When HgAg$_2$GeSe$_4$(100) surface (I$\bar{4}$2m) (14.7 Å slab) is calculated with GGA-PBEsol, the E$_{vac}$ − E$_{VBM}$ is 5.82 eV.

We ran LDA on the (100) surface of PbCdSnTe3 (Imm2) (8.8 Å film) and found that its E$_{vac}$ − E$_{VBM}$ is 4.72 eV.

We ran HSE06 on AgNaN$_2$O$_4$(100) surface (Fdd2) (7.7 Å slab) and found that its E$_{vac}$ − E$_{VBM}$ is 6.56 eV.

When GaIn$_4$PAs$_4$(010) surface (Cm) (6.3 Å slab) is calculated with HLE16, the E$_{vac}$ − E$_{VBM}$ is 6.23 eV.

We ran HSE06 on the (001) surface of BaAg2HfSe4 (I222) (12.7 Å film) and found that its E$_{vac}$ − E$_{VBM}$ is 5.54 eV.

When a (010) slab of lapieite (NiCuSbS$_3$) (3.7 Å slab) is calculated with r²SCAN+SOC, the E$_{vac}$ − E$_{VBM}$ is 5.33 eV.

When Al$_2$GaAs$_3$(11$\bar{2}$0) surface (P3m1) (6.0 Å slab) is calculated with r²SCAN, the E$_{vac}$ − E$_{VBM}$ is 5.53 eV.

We ran rev-vdW-DF2 on a sheet of TiCl2 (C2/m) (1 layer) and found that its E$_{vac}$ − E$_{VBM}$ is 4.86 eV.

We ran HSE06 on CaIrO3-type CoNaF$_3$(110) surface (8.5 Å slab) and found that its E$_{vac}$ − E$_{VBM}$ is 6.93 eV.

When SnCs$_2$BrI$_3$(100) surface (Immm) (14.4 Å slab) is calculated with r²SCAN, the E$_{vac}$ − E$_{VBM}$ is 4.63 eV.

We ran rev-vdW-DF2 on a 2D slab of As$_5$P (Aem2) (2 ML) (remark: doubtful) and found that its E$_{vac}$ − E$_{VBM}$ is 4.37 eV.

When PdCs$_2$H$_4$(100) surface (P4$_2$/mnm) (6.1 Å slab) is calculated with HSE06, the E$_{vac}$ − E$_{VBM}$ is 4.80 eV.

When ScBN$_2$(11$\bar{2}$0) surface (P3m1) (4.6 Å slab) is calculated with GGA-PBEsol, the E$_{vac}$ − E$_{VBM}$ is 3.37 eV.

We ran HISS+SOC on a 2D slab of PbIn$_2$F$_4$ (I4/mmm) (2 ML) and found that its E$_{vac}$ − E$_{VBM}$ is 4.95 eV.

When a 2D slab of W$_2$S$_2$SeTe (Cm) (number of layers: 1) is calculated with N12-SX (remark: doubtful), the E$_{vac}$ − E$_{VBM}$ is 5.67 eV.

When BiAgBaTe$_3$(010) surface (P2$_1$/m) (6.8 Å slab) is calculated with GGA-PBEsol, the E$_{vac}$ − E$_{VBM}$ is 4.40 eV.

We ran TASK on Mg$_2$SrF$_6$(11$\bar{2}$0) surface (P$\bar{3}$1m) (5.2 Å slab) and found that its E$_{vac}$ − E$_{VBM}$ is 8.84 eV.

We ran GGA-PBEsol on TlAsTe$_2$(11$\bar{2}$0) surface (R3m) (6.2 Å slab) and found that its E$_{vac}$ − E$_{VBM}$ is 4.63 eV.

We ran HSE06+D3 on a 2D slab of AsNbO$_4$ (P$\bar{1}$) (2 ML) and found that its E$_{vac}$ − E$_{VBM}$ is 7.11 eV.

We ran HSE06 on Cs$_2$HOCl(010) surface (P2$_1$/m) (9.3 Å slab) and found that its E$_{vac}$ − E$_{VBM}$ is 5.69 eV.

When ZnMg$_2$S$_2$Se(110) surface (Cmc2$_1$) (18.0 Å slab) is calculated with HISS, the E$_{vac}$ − E$_{VBM}$ is 7.41 eV.

When PdCa$_2$(10$\bar{1}$0) surface (P$\bar{6}$2m) (6.8 Å slab) is calculated with r²SCAN, the E$_{vac}$ − E$_{VBM}$ is 2.73 eV.

We ran HSEsol on AlSc$_6$N$_7$(001) surface (C2/m) (13.8 Å slab) and found that its E$_{vac}$ − E$_{VBM}$ is 4.21 eV.

When a 2D slab of cadmium diiodide (P$\bar{3}$m1) (4 ML) is calculated with HISS+SOC, the E$_{vac}$ − E$_{VBM}$ is 6.95 eV.

We ran HISS on a 2D slab of carborundum and found that its E$_{vac}$ − E$_{VBM}$ is 5.74 eV.

We ran GGA-PBEsol on the (010) surface of NaGaO2 (Pna21) (10.8 Å film) and found that its E$_{vac}$ − E$_{VBM}$ is 5.81 eV.

When CdMgS$_2$(010) surface (Pmmn) (15.9 Å slab) is calculated with r²SCAN, the E$_{vac}$ − E$_{VBM}$ is 5.53 eV.

We ran GGA-PBEsol on strontium hexafluorogermanate(110) surface (Fm$\bar{3}$m) (14.9 Å slab) and found that its E$_{vac}$ − E$_{VBM}$ is 7.92 eV.

When SrBa$_3$(100) surface (C2/m) (6.1 Å slab) is calculated with r²SCAN+D3(BJ)+SOC, the E$_{vac}$ − E$_{VBM}$ is 2.24 eV.

We ran HSE06 on a slab model of the (10$\bar{1}$0) surface of Na$_3$Ba$_3$As$_2$Bi (thickness: approx. 7 Å, indexing: ordered cell, substitution: Ca for outermost Ba) and found that its E$_{vac}$ − E$_{VBM}$ is 3.19 eV.

We ran r²SCAN on ThLa$_2$CaN$_4$(100) surface (I4/mmm) (12.8 Å slab) and found that its E$_{vac}$ − E$_{VBM}$ is 2.85 eV.

We ran HSE06 on a slab model of the (100) surface of Ga$_2$CuAsTe$_2$ (thickness: approx. 10 Å, indexing: ordered cell, substitution: Bi for outermost As) and found that its E$_{vac}$ − E$_{VBM}$ is 4.22 eV.